{"formula": "an isolated pair of neutral Xe and Pt atoms", "case": "lowest electronic state found, classical scattering by the repulsive part of the potential, Pt striking Xe at rest, by laboratory energy", "xc": "scalar-relativistic r2SCAN", "remark": "not checked against measurements", "nuclear stopping cross section at 249 eV [eV Å²]": 688, "nuclear stopping cross section at 746 eV [eV Å²]": 1390, "nuclear stopping cross section at 2486 eV [eV Å²]": 2710, "nuclear stopping cross section at 7458 eV [eV Å²]": 4550}
{"formula": "an isolated pair of neutral F and La atoms", "case": "lowest electronic state found, classical scattering by the repulsive part of the potential, La striking F at rest, by laboratory energy", "xc": "scalar-relativistic r2SCAN", "remark": "not checked against measurements", "nuclear stopping cross section at 831 eV [eV Å²]": 547, "nuclear stopping cross section at 2493 eV [eV Å²]": 1040, "nuclear stopping cross section at 8311 eV [eV Å²]": 1750}
{"formula": "Rb–Ru pair (neutral atoms, isolated)", "case": "lowest electronic state found, classical scattering, repulsive part of the potential, Rb projectile on a stationary Ru target, lab-frame energy", "xc": "scalar-relativistic r2SCAN", "remark": "not checked against measurements", "nuclear stopping cross section at 185 eV [eV Å²]": 428, "nuclear stopping cross section at 554 eV [eV Å²]": 830, "nuclear stopping cross section at 1846 eV [eV Å²]": 1540, "nuclear stopping cross section at 5537 eV [eV Å²]": 2400}
{"formula": "Sb–Tl pair (neutral atoms, isolated)", "case": "lowest electronic state found, classical scattering, repulsive part of the potential, Sb projectile on a stationary Tl target, lab-frame energy", "xc": "scalar-relativistic r2SCAN", "remark": "not checked against measurements", "nuclear stopping cross section at 160 eV [eV Å²]": 439, "nuclear stopping cross section at 479 eV [eV Å²]": 878, "nuclear stopping cross section at 1596 eV [eV Å²]": 1710, "nuclear stopping cross section at 4787 eV [eV Å²]": 2870}
{"formula": "an isolated pair of neutral Si and Tc atoms", "case": "lowest electronic state found, classical scattering by the repulsive part of the potential, Tc striking Si at rest, by laboratory energy", "xc": "scalar-relativistic r2SCAN", "remark": "not checked against measurements", "nuclear stopping cross section at 449 eV [eV Å²]": 571, "nuclear stopping cross section at 1346 eV [eV Å²]": 1050, "nuclear stopping cross section at 4486 eV [eV Å²]": 1720, "nuclear stopping cross section at 13458 eV [eV Å²]": 2480}
{"formula": "O–Se pair (neutral atoms, isolated)", "case": "lowest electronic state found, classical scattering, repulsive part of the potential, O projectile on a stationary Se target, lab-frame energy", "xc": "scalar-relativistic r2SCAN", "remark": "not checked against measurements", "nuclear stopping cross section at 120 eV [eV Å²]": 83.9, "nuclear stopping cross section at 361 eV [eV Å²]": 152, "nuclear stopping cross section at 1203 eV [eV Å²]": 236, "nuclear stopping cross section at 3608 eV [eV Å²]": 316}
{"formula": "Ti–Pt pair (neutral atoms, isolated)", "case": "lowest electronic state found, classical scattering, repulsive part of the potential, Ti projectile on a stationary Pt target, lab-frame energy", "xc": "scalar-relativistic r2SCAN", "remark": "not checked against measurements", "nuclear stopping cross section at 125 eV [eV Å²]": 162, "nuclear stopping cross section at 374 eV [eV Å²]": 318, "nuclear stopping cross section at 1245 eV [eV Å²]": 609, "nuclear stopping cross section at 3736 eV [eV Å²]": 986}
{"formula": "an isolated pair of neutral Ge and Bi atoms", "case": "lowest electronic state found, classical scattering by the repulsive part of the potential, Ge striking Bi at rest, by laboratory energy", "xc": "scalar-relativistic r2SCAN", "remark": "not checked against measurements", "nuclear stopping cross section at 135 eV [eV Å²]": 257, "nuclear stopping cross section at 404 eV [eV Å²]": 502, "nuclear stopping cross section at 1348 eV [eV Å²]": 960, "nuclear stopping cross section at 4043 eV [eV Å²]": 1580}
{"formula": "Al–Au pair (neutral atoms, isolated)", "case": "lowest electronic state found, classical scattering, repulsive part of the potential, Al projectile on a stationary Au target, lab-frame energy", "xc": "scalar-relativistic r2SCAN", "remark": "not checked against measurements", "nuclear stopping cross section at 114 eV [eV Å²]": 95.9, "nuclear stopping cross section at 341 eV [eV Å²]": 178, "nuclear stopping cross section at 1137 eV [eV Å²]": 308, "nuclear stopping cross section at 3411 eV [eV Å²]": 466}
{"formula": "Zn–Y pair (neutral atoms, isolated)", "case": "lowest electronic state found, classical scattering, repulsive part of the potential, Y projectile on a stationary Zn target, lab-frame energy", "xc": "scalar-relativistic r2SCAN", "remark": "not checked against measurements", "nuclear stopping cross section at 236 eV [eV Å²]": 472, "nuclear stopping cross section at 708 eV [eV Å²]": 864, "nuclear stopping cross section at 2360 eV [eV Å²]": 1610, "nuclear stopping cross section at 7079 eV [eV Å²]": 2560}
{"formula": "Mg–Bi pair (neutral atoms, isolated)", "case": "lowest electronic state found, classical scattering, repulsive part of the potential, Mg projectile on a stationary Bi target, lab-frame energy", "xc": "scalar-relativistic r2SCAN", "remark": "not checked against measurements", "nuclear stopping cross section at 112 eV [eV Å²]": 86.9, "nuclear stopping cross section at 335 eV [eV Å²]": 158, "nuclear stopping cross section at 1116 eV [eV Å²]": 271, "nuclear stopping cross section at 3349 eV [eV Å²]": 403}
{"formula": "Cl–Cd pair (neutral atoms, isolated)", "case": "lowest electronic state found, classical scattering, repulsive part of the potential, Cd projectile on a stationary Cl target, lab-frame energy", "xc": "scalar-relativistic r2SCAN", "remark": "not checked against measurements; the basis may hold a barely bound electron too tightly", "nuclear stopping cross section at 12513 eV [eV Å²]": 2900}
{"formula": "Ti–Sb pair (neutral atoms, isolated)", "case": "lowest electronic state found, classical scattering, repulsive part of the potential, Ti projectile on a stationary Sb target, lab-frame energy", "xc": "scalar-relativistic r2SCAN", "remark": "not checked against measurements", "nuclear stopping cross section at 139 eV [eV Å²]": 264, "nuclear stopping cross section at 418 eV [eV Å²]": 478, "nuclear stopping cross section at 1393 eV [eV Å²]": 818, "nuclear stopping cross section at 4179 eV [eV Å²]": 1260}
{"formula": "F–Ne pair (neutral atoms, isolated)", "case": "lowest electronic state found, classical scattering, repulsive part of the potential, F projectile on a stationary Ne target, lab-frame energy", "xc": "scalar-relativistic r2SCAN", "remark": "not checked against measurements", "nuclear stopping cross section at 194 eV [eV Å²]": 157, "nuclear stopping cross section at 582 eV [eV Å²]": 251, "nuclear stopping cross section at 1941 eV [eV Å²]": 371, "nuclear stopping cross section at 5824 eV [eV Å²]": 415}
{"formula": "Rb–Zr pair (neutral atoms, isolated)", "case": "lowest electronic state found, classical scattering, repulsive part of the potential, Rb projectile on a stationary Zr target, lab-frame energy", "xc": "scalar-relativistic r2SCAN", "remark": "not checked against measurements", "nuclear stopping cross section at 194 eV [eV Å²]": 494, "nuclear stopping cross section at 581 eV [eV Å²]": 901, "nuclear stopping cross section at 1937 eV [eV Å²]": 1560, "nuclear stopping cross section at 5811 eV [eV Å²]": 2430}
{"formula": "He–Li pair (neutral atoms, isolated)", "case": "lowest electronic state found, classical scattering, repulsive part of the potential, Li projectile on a stationary He target, lab-frame energy", "xc": "scalar-relativistic r2SCAN", "remark": "not checked against measurements", "nuclear stopping cross section at 273 eV [eV Å²]": 58.7, "nuclear stopping cross section at 820 eV [eV Å²]": 52.3, "nuclear stopping cross section at 2734 eV [eV Å²]": 36.8}
{"formula": "an isolated pair of neutral C and Mn atoms", "case": "lowest electronic state found, classical scattering by the repulsive part of the potential, C striking Mn at rest, by laboratory energy", "xc": "scalar-relativistic r2SCAN", "remark": "not checked against measurements", "nuclear stopping cross section at 122 eV [eV Å²]": 64.9, "nuclear stopping cross section at 366 eV [eV Å²]": 115, "nuclear stopping cross section at 1219 eV [eV Å²]": 174, "nuclear stopping cross section at 3656 eV [eV Å²]": 212}
{"formula": "Li–I pair (neutral atoms, isolated)", "case": "lowest electronic state found, classical scattering, repulsive part of the potential, I projectile on a stationary Li target, lab-frame energy", "xc": "scalar-relativistic r2SCAN", "remark": "not checked against measurements", "nuclear stopping cross section at 1929 eV [eV Å²]": 445, "nuclear stopping cross section at 5786 eV [eV Å²]": 697, "nuclear stopping cross section at 19286 eV [eV Å²]": 971, "nuclear stopping cross section at 57858 eV [eV Å²]": 1150}
{"formula": "Ge–Pb pair (neutral atoms, isolated)", "case": "lowest electronic state found, classical scattering, repulsive part of the potential, Ge projectile on a stationary Pb target, lab-frame energy", "xc": "scalar-relativistic r2SCAN", "remark": "not checked against measurements", "nuclear stopping cross section at 135 eV [eV Å²]": 253, "nuclear stopping cross section at 405 eV [eV Å²]": 498, "nuclear stopping cross section at 1351 eV [eV Å²]": 954, "nuclear stopping cross section at 4052 eV [eV Å²]": 1570}
{"formula": "Ca–Se pair (neutral atoms, isolated)", "case": "lowest electronic state found, classical scattering, repulsive part of the potential, Se projectile on a stationary Ca target, lab-frame energy", "xc": "scalar-relativistic r2SCAN", "remark": "not checked against measurements", "nuclear stopping cross section at 297 eV [eV Å²]": 535, "nuclear stopping cross section at 891 eV [eV Å²]": 945, "nuclear stopping cross section at 2970 eV [eV Å²]": 1530, "nuclear stopping cross section at 8911 eV [eV Å²]": 2260}
{"formula": "S–Lu pair (neutral atoms, isolated)", "case": "lowest electronic state found, classical scattering, repulsive part of the potential, S projectile on a stationary Lu target, lab-frame energy", "xc": "scalar-relativistic r2SCAN", "remark": "not checked against measurements", "nuclear stopping cross section at 118 eV [eV Å²]": 123, "nuclear stopping cross section at 355 eV [eV Å²]": 229, "nuclear stopping cross section at 1183 eV [eV Å²]": 401, "nuclear stopping cross section at 3550 eV [eV Å²]": 620}
{"formula": "O–As pair (neutral atoms, isolated)", "case": "lowest electronic state found, classical scattering, repulsive part of the potential, As projectile on a stationary O target, lab-frame energy", "xc": "scalar-relativistic r2SCAN", "remark": "not checked against measurements", "nuclear stopping cross section at 568 eV [eV Å²]": 406, "nuclear stopping cross section at 1705 eV [eV Å²]": 720, "nuclear stopping cross section at 5683 eV [eV Å²]": 1120, "nuclear stopping cross section at 17049 eV [eV Å²]": 1500}
{"formula": "Mn–Br pair (neutral atoms, isolated)", "case": "lowest electronic state found, classical scattering, repulsive part of the potential, Mn projectile on a stationary Br target, lab-frame energy", "xc": "scalar-relativistic r2SCAN", "remark": "not checked against measurements", "nuclear stopping cross section at 169 eV [eV Å²]": 313, "nuclear stopping cross section at 506 eV [eV Å²]": 582, "nuclear stopping cross section at 1688 eV [eV Å²]": 1020, "nuclear stopping cross section at 5063 eV [eV Å²]": 1520}
{"formula": "an isolated pair of neutral Ag and Cs atoms", "case": "lowest electronic state found, classical scattering by the repulsive part of the potential, Cs striking Ag at rest, by laboratory energy", "xc": "scalar-relativistic r2SCAN", "remark": "not checked against measurements", "nuclear stopping cross section at 223 eV [eV Å²]": 604, "nuclear stopping cross section at 670 eV [eV Å²]": 1190, "nuclear stopping cross section at 2232 eV [eV Å²]": 2270, "nuclear stopping cross section at 6696 eV [eV Å²]": 3670}
{"formula": "Li–Ar pair (neutral atoms, isolated)", "case": "lowest electronic state found, classical scattering, repulsive part of the potential, Li projectile on a stationary Ar target, lab-frame energy", "xc": "scalar-relativistic r2SCAN", "remark": "not checked against measurements", "nuclear stopping cross section at 117 eV [eV Å²]": 49.9, "nuclear stopping cross section at 352 eV [eV Å²]": 65.5, "nuclear stopping cross section at 1174 eV [eV Å²]": 81.0, "nuclear stopping cross section at 3521 eV [eV Å²]": 77.3}
{"formula": "K–Te pair (neutral atoms, isolated)", "case": "lowest electronic state found, classical scattering, repulsive part of the potential, Te projectile on a stationary K target, lab-frame energy", "xc": "scalar-relativistic r2SCAN", "remark": "not checked against measurements", "nuclear stopping cross section at 426 eV [eV Å²]": 752, "nuclear stopping cross section at 1279 eV [eV Å²]": 1330, "nuclear stopping cross section at 4264 eV [eV Å²]": 2210, "nuclear stopping cross section at 12791 eV [eV Å²]": 3240}
{"formula": "Cr–Hg pair (neutral atoms, isolated)", "case": "lowest electronic state found, classical scattering, repulsive part of the potential, Cr projectile on a stationary Hg target, lab-frame energy", "xc": "scalar-relativistic r2SCAN", "remark": "not checked against measurements", "nuclear stopping cross section at 126 eV [eV Å²]": 192, "nuclear stopping cross section at 378 eV [eV Å²]": 355, "nuclear stopping cross section at 1259 eV [eV Å²]": 661, "nuclear stopping cross section at 3778 eV [eV Å²]": 1080}
{"formula": "free pair of neutral hydrogen atoms", "case": "lowest electronic state found, classical scattering by the repulsive part of the potential, H striking H at rest, by laboratory energy", "xc": "scalar-relativistic r2SCAN", "remark": "not checked against measurements", "nuclear stopping cross section at 200 eV [eV Å²]": 5.36}
{"formula": "Sb–Ta pair (neutral atoms, isolated)", "case": "lowest electronic state found, classical scattering, repulsive part of the potential, Sb projectile on a stationary Ta target, lab-frame energy", "xc": "scalar-relativistic r2SCAN", "remark": "not checked against measurements", "nuclear stopping cross section at 167 eV [eV Å²]": 454, "nuclear stopping cross section at 502 eV [eV Å²]": 876, "nuclear stopping cross section at 1673 eV [eV Å²]": 1660, "nuclear stopping cross section at 5019 eV [eV Å²]": 2810}
{"formula": "Be–Xe pair (neutral atoms, isolated)", "case": "lowest electronic state found, classical scattering, repulsive part of the potential, Be projectile on a stationary Xe target, lab-frame energy", "xc": "scalar-relativistic r2SCAN", "remark": "not checked against measurements", "nuclear stopping cross section at 107 eV [eV Å²]": 37.4, "nuclear stopping cross section at 321 eV [eV Å²]": 57.1, "nuclear stopping cross section at 1069 eV [eV Å²]": 82.2, "nuclear stopping cross section at 3206 eV [eV Å²]": 99.9}
{"formula": "B–Ni pair (neutral atoms, isolated)", "case": "lowest electronic state found, classical scattering, repulsive part of the potential, B projectile on a stationary Ni target, lab-frame energy", "xc": "scalar-relativistic r2SCAN", "remark": "not checked against measurements", "nuclear stopping cross section at 118 eV [eV Å²]": 53.2, "nuclear stopping cross section at 355 eV [eV Å²]": 92.7, "nuclear stopping cross section at 1184 eV [eV Å²]": 138, "nuclear stopping cross section at 3553 eV [eV Å²]": 168}
{"formula": "Ar–Cu pair (neutral atoms, isolated)", "case": "lowest electronic state found, classical scattering, repulsive part of the potential, Ar projectile on a stationary Cu target, lab-frame energy", "xc": "scalar-relativistic r2SCAN", "remark": "not checked against measurements", "nuclear stopping cross section at 163 eV [eV Å²]": 242, "nuclear stopping cross section at 489 eV [eV Å²]": 429, "nuclear stopping cross section at 1629 eV [eV Å²]": 762, "nuclear stopping cross section at 4886 eV [eV Å²]": 1100}